GaAlN₂ (P3m1, No. 156), biaxially strained by +1.6% in the (0001) plane; GGA-PBEsol; static dielectric constant κ 9.8
WSTe (P-6m2, No. 187); MACE-MPA-0+D3(BJ) (machine-learned potential); volume per atom 21.0 Å^3/atom